Calculated properties

compound & symmetry & case & functional & remark & substitutional energy [eV] \\
\hline
cubic titanium trialuminide & - & substitutional In on the Ti site (In$_{\mathrm{Ti}}$), on 1 of 8 sublattice sites & PET-OMAD-S (machine-learned potential) & - & 2.50 \\
bixbyite scandium oxide & - & substitutional H on the O site (H$_{\mathrm{O}}$), on 1 of 24 sublattice sites & PBEsol & - & 5.84 \\
Ni$_4$TiMg$_3$ & P4/mmm & substitutional Cu on the Ni site (Cu$_{\mathrm{Ni}}$) (9-fold site), on 1 of 16 sublattice sites & r2SCAN & - & 0.48 \\
NbRh & P4/mmm & Sb substituting for Rh, 1 in 16 & HSE06 & doubtful & -0.21 \\
SnB$_2$TiO$_6$ & R-3 & substitutional Ta on the Ti site (Ta$_{\mathrm{Ti}}$), on 1 of 4 sublattice sites & TM & doubtful: it includes the strain energy of another functional's geometry & 1.94 \\
Zn$_5$Rh$_5$Sr$_2$ & Pmmm & substitutional Eu on the Sr site (Eu$_{\mathrm{Sr}}$) (next to 12 Rh and 6 Zn), on 1 of 4 sublattice sites & HSE06 & doubtful: it includes the strain energy of another functional's geometry & -0.11 \\
HgCu$_2$SiSe$_2$Te$_2$ & Fmm2 & substitutional In on the Hg site (In$_{\mathrm{Hg}}$), on 1 of 4 sublattice sites & HSE06 & doubtful: it includes the strain energy of another functional's geometry & 0.21 \\
TiNb$_2$SiC$_4$ & P3m1 & substitutional Ta on the Nb site (Ta$_{\mathrm{Nb}}$) (site 2 of 2), on 1 of 8 sublattice sites & PET-MAD-S 1.6 (machine-learned potential) & - & -0.24 \\
Ba2SeTe & Pmmn & S substituting for Se, 1 in 8 & r2SCAN & - & 0.00 \\
LaMgNO & Pmc2$_1$ & substitutional Al on the Mg site (Al$_{\mathrm{Mg}}$), on 1 of 8 sublattice sites & MACE-MPA-0 (machine-learned potential) & - & -0.88 \\
Ca6AuZn5 & C2/m & Al substituting for Zn (next to 8 Ca), 1 in 15 & PBEsol & - & -0.01 \\
SnHf$_3$Se$_6$Te$_2$ & - & substitutional Br on the Te site (Br$_{\mathrm{Te}}$) (next to 3 Hf) in a sheet, on 1 of 6 sublattice sites & MACE-MPA-0 (machine-learned potential) & - & -1.32 \\